Calculated properties

compound & space group & system & functional & mean density of states in a window of roughly ±0.2 eV centred on E$_F$ [states/eV per atom] \\
\hline
MoSbI & #187 & - & optB88-vdW & 1.099 \\
TaTe2 & - & sheet & DFT (PBE) & 0.974 \\